Simulation summary

Calculations on a shorted capacitor of tetragonal (P42/nmc) ZrO2 (100) between Ni(001) electrodes (8 cation planes thick, clamped to the polar phase's lattice, pseudocubic indices, fourfold axis in the plane along the polar phase's long axis, fcc Ni strained to fit the film, abrupt single-domain model) with LDA on r²SCAN+rVV10 geometries (remark: the same calculation in HSE06 missed its lab check) yield a mean electron SBH of the two contacts of 0.85 eV and a p-type SBH (average of both contacts) of 3.16 eV.
With PBEsol ΔSCF on r²SCAN+rVV10 geometries, we obtain for a C atom (bonded to 3 H and N; one of 2 alike) of intact adsorbed HNMe2 on bare, unpassivated amorphous Al₂O₃ (surface coverage 0.90 nm⁻²) (remark: not checked against measurements; one small patch, and a learned potential made the glass) a carbon 1s core-electron binding-energy shift relative to C bonded to 3 H and N in gaseous HNMe2 of 0.79 eV.
Calculations on 6-atom magnesium cluster on the (0001) surface of titanium (lowest total energy among the structures sampled, no cluster-surface reaction) with r²SCAN+rVV10 (remark: this method missed its lab check; a larger cell may hold a lower, longer shape; the slab's magnetism may be an artefact) yield a cluster binding energy per atom vs. separated adatoms on the surface (positive = bound) of -0.07 eV, a detachment energy of one atom to an isolated adatom of -0.06 eV, a formation energy per metal atom (reference: bulk metal) of -0.25 eV, a binding energy per atom relative to free atoms (positive = bound) of 2.07 eV and an energy cost of dividing into two surface-bound clusters with 3 and 3 atoms of -0.03 eV.
With DD-r²SCAN, we obtain for Li on a lattice site in diamond (C) (M_tot = 1 μ_B at q = -2, M_tot = 0 μ_B at q = -3) (remark: an unsure charge correction; such values missed their lab check) a structural relaxation energy of the q = -2 state from the atomic positions of the q = -3 state of 0.18 eV, a Huang–Rhys factor in charge state -2, starting from the geometry of charge state -3 of 2.3, an effective vibrational quantum ħΩ at charge -2 along the generalized coordinate Q between charge states -2 and -3 of 78 meV, a structural relaxation energy of the q = -3 state from the atomic positions of the q = -2 state of 0.22 eV, a Huang–Rhys factor in charge state -3, starting from the geometry of charge state -2 of 2.3 and an effective vibrational quantum ħΩ at charge -3 along the generalized coordinate Q between charge states -2 and -3 of 94 meV.
Calculations on an Ir atom occupying a La lattice site in A-type La₂O₃ (Δμi = 0 for all elements, relative to the elemental phases) with HSE06 (remark: a hybrid suits this metal reservoir poorly; not checked against measurements) yield a defect formation energy with EF halfway between the VBM and CBM of 8.41 eV, a favored charge state for the Fermi level at the gap center of 0.00 e, a defect formation energy of the +3 charge state for EF at the valence band edge of 3.28 eV, a defect formation energy of the +2 charge state for EF at the valence band edge of 4.80 eV, a defect formation energy of the +1 charge state for EF at the valence band edge of 6.55 eV and a defect formation energy of the 0 charge state for EF at the valence band edge of 8.41 eV.
Calculations on an O atom (bonded to 2 Ga and 1 Zn at 1.82 to 2.00 Å) in amorphous Ga-Zn oxide (Ga:Zn = 5:1) (defect-free, quenched sample 7) with r²SCAN with semicore states (remark: such values missed their lab check; a learned potential made the glass) yield a C_Q(¹⁷O) of 5.75 MHz.
With PBEsol at r²SCAN's lattice, we obtain for a N atom occupying an O lattice site adjacent to a vacant O site in B4 ZnO (q = +1, point group Cs) a ⟨d(N–Zn)⟩ over 4 Zn neighbors of the defect N of 1.903 Å.
Calculations on the aqueous cleavage of the Ga-N bond of Ga(OH)2(H2O)-NHGa(OH)2(H2O) (a cluster model of GaN) by acetic acid (3 further explicit waters, etchant at 1 mol/L, a path on which the metal first binds the new group) with ωB97M-V/SMD//B3LYP-D4 (remark: this method missed its lab check; the metal has fewer neighbors than in many solids, so may react far more easily than its film; the metal may hold too few waters; ωB97M-V's barriers on metals are below measured ones; forms with a further bridge, which can be much lower, were left out) yield an activation free energy at 25 °C (largest rise from the reactants or any earlier minimum) of 54.3 kJ/mol and a log₁₀(k_TST/s⁻¹) per bond (25 °C, [etchant] = 1 M) of 3.3.